With r2SCAN+rVV10, we obtain for Ba2ScSnSe5 (space group Cmc21, #36) a plasma frequency of 1.82 eV, a rms Fermi velocity of 3.11 ×10⁵ m/s, a resistivity times mean free path of 51.5 ×10⁻¹⁶ Ω m², a lowest plasma frequency of 0.24 eV, a highest plasma frequency of 2.47 eV and a resistivity times mean free path along best axis of 30.2 ×10⁻¹⁶ Ω m². With r2SCAN meta-GGA, we obtain for NpPS (space group Cm) a plasma frequency of 1.27 eV, a rms Fermi velocity of 2.66 ×10⁵ m/s, a resistivity times mean free path of 91.6 ×10⁻¹⁶ Ω m², a lowest plasma frequency of 0.29 eV, a highest plasma frequency of 1.64 eV and a resistivity times mean free path along best axis of 59.5 ×10⁻¹⁶ Ω m². Calculations on V8Ga2P (space group C2/m, #12) with r2SCAN meta-GGA yield a plasma frequency of 1.85 eV, a rms Fermi velocity of 1.57 ×10⁵ m/s, a resistivity times mean free path of 24.2 ×10⁻¹⁶ Ω m², a lowest plasma frequency of 1.20 eV, a highest plasma frequency of 2.37 eV and a resistivity times mean free path along best axis of 15.1 ×10⁻¹⁶ Ω m². Calculations on MgHf2Ru5B2 (space group P4/mbm, #127) with r2SCAN meta-GGA yield a plasma frequency of 3.49 eV, a rms Fermi velocity of 2.79 ×10⁵ m/s, a resistivity times mean free path of 12.6 ×10⁻¹⁶ Ω m², a lowest plasma frequency of 2.61 eV, a highest plasma frequency of 4.79 eV and a resistivity times mean free path along best axis of 7.58 ×10⁻¹⁶ Ω m².